DFT results

formula	system	theory	remark	IR intensity gain per cell, expressed as a single line of equal peak height [km/mol]
clean W(110)	gain peak (mostly the C-H stretch of CH bonded to two C and Ru) in the infrared difference spectrum (after less before, reacting groups only, field normal to the surface, 20 cm-1 line width) of the step RuCp2 → Ru(C5H5)* + C5H5*, slab model with a cell area of 1.1 nm²	r2SCAN+rVV10	not checked against measurements; the product may have lower forms	2.1
clean Mo(110)	gain peak (mostly the symmetric C-H stretch of CH3 bonded to C) in the infrared difference spectrum (after less before, reacting groups only, field normal to the surface, 20 cm-1 line width) of the step SiH3(NiPr2) → SiH3* + NiPr2*, slab model with a cell area of 1.1 nm²	r2SCAN+rVV10	not checked against measurements; the product may have lower forms	9.5
SiO2(101) (α-cristobalite, 4.9 single silanols/nm²)	gain peak (mostly the O-H stretch of OH bonded to Hf) in the infrared difference spectrum (after less before, reacting groups only, field normal to the surface, 20 cm-1 line width) of the step O-HfI3* + H2O → O-HfI2(OH)* + HI (earlier: HfI4 binds at O-H and loses I as HI), slab model with a cell area of 1.6 nm²	r2SCAN+rVV10	not checked against measurements; the product may have lower forms	19
hydroxylated α-Al2O3(0001), with 15.3 bridging OH per nm²	gain peak (mostly the wag of CH2 bonded to C and Si) in the infrared difference spectrum (after less before, reacting groups only, field normal to the surface, 20 cm-1 line width) of the step O-H* + Si(nPr)Cl3 → O-Si(nPr)Cl2* + HCl, 1.4 nm² cell	r2SCAN+rVV10	not checked against measurements; the product may have lower forms	5.3